compound, symmetry, theory, calculated band gap [eV]
hexagonal SrNi3Si2, "P6/mmm, hexagonal", DFT (PBEsol), 0.00